[r2SCAN meta-GGA] SrRuPdAs2 (I-4m2): average QTAIM atomic volume of Sr = 19.3 Å3, average QTAIM atomic volume of Ru = 18.6 Å3, average QTAIM atomic volume of Pd = 18.2 Å3, average QTAIM atomic volume of As = 22.8 Å3
[r2SCAN meta-GGA] Zr8NiCu3 (P4/mmm): average QTAIM atomic volume of Zr = 18.3 Å3, average QTAIM atomic volume of Ni = 19.3 Å3, average QTAIM atomic volume of Cu = 19.7 Å3
[r2SCAN meta-GGA] Pd12AlBi3 (P4/mmm): average QTAIM atomic volume of Pd = 16.7 Å3, average QTAIM atomic volume of Al = 7.8 Å3, average QTAIM atomic volume of Bi = 18.7 Å3
[r2SCAN meta-GGA] lithium ruthenium fluoride LiRuF4 (P21/c): average QTAIM atomic volume of Li = 3.0 Å3, average QTAIM atomic volume of Ru = 12.2 Å3, average QTAIM atomic volume of F = 12.9 Å3
[r2SCAN meta-GGA] SrAgO2 (P4/mmm): average QTAIM atomic volume of Ag = 16.7 Å3, average QTAIM atomic volume of Sr = 16.1 Å3, average QTAIM atomic volume of O = 13.2 Å3
[r2SCAN meta-GGA] MgSnTeO6 (P321): average QTAIM atomic volume of Mg = 4.9 Å3, average QTAIM atomic volume of Sn = 9.9 Å3, average QTAIM atomic volume of Te = 8.3 Å3, average QTAIM atomic volume of O = 13.4 Å3
[r2SCAN meta-GGA] PdAgZn3 (P21/m): average QTAIM atomic volume of Pd = 17.8 Å3, average QTAIM atomic volume of Ag = 16.9 Å3, average QTAIM atomic volume of Zn = 12.6 Å3
[r2SCAN meta-GGA] cesium osmium tungsten oxide CsOsWO6 (Imma): average QTAIM atomic volume of Cs = 35.4 Å3, average QTAIM atomic volume of Os = 10.6 Å3, average QTAIM atomic volume of W = 8.6 Å3, average QTAIM atomic volume of O = 13.5 Å3
[r2SCAN meta-GGA] magnesium platinum silicide Mg3Pt4Si2 (C2/m): average QTAIM atomic volume of Mg = 5.6 Å3, average QTAIM atomic volume of Pt = 26.4 Å3, average QTAIM atomic volume of Si = 11.5 Å3
[r2SCAN meta-GGA] Sr2IrPtZn6 (Fm-3m): average QTAIM atomic volume of Sr = 21.2 Å3, average QTAIM atomic volume of Ir = 27.0 Å3, average QTAIM atomic volume of Pt = 27.2 Å3, average QTAIM atomic volume of Zn = 21.1 Å3
[r2SCAN meta-GGA] strontium niobium fluoride SrNbF6 (C2): average QTAIM atomic volume of Sr = 17.8 Å3, average QTAIM atomic volume of Nb = 10.5 Å3, average QTAIM atomic volume of F = 17.2 Å3
[r2SCAN meta-GGA] Co-Ni compound Co3Ni2 (R-3m): average QTAIM atomic volume of Co = 10.5 Å3, average QTAIM atomic volume of Ni = 10.8 Å3